{"compound": "Zn substituting for Al at the Σ3 (111)[1-10] symmetric tilt grain boundary in CsCl-type RuAl", "system": "one solute atom per 0.62 nm²", "method": "DFT (r2SCAN)", "remark": "not checked against measurements", "segregation energy from a substitutional site in bulk RuAl (negative if bound) (most stable site) [eV]": -0.70}